crystal  symmetry  theory  result
Tl3NbS4  I-43m  r2SCAN+rVV10  me* (DOS) 5.9 m_e; 300 K effective density of conduction-band states NC 3.6e+20 cm^-3; CB1–CB2 separation 0.06 eV; hole effective mass 0.95 m_e; density of states effective mass of holes 3.5 m_e; valence band effective density of states Nv at 300 K 1.6e+20 cm^-3
Ti2RhGe2  C2/m  r²SCAN  partial DOS of Ti 3d states at EF per eV and Ti atom 1.22; partial DOS of Rh 4d states at EF per eV and Rh atom 0.55; partial DOS of Ge 4s states at EF per eV and Ge atom 0.010; partial DOS of Ge 4p states at EF per eV and Ge atom 0.15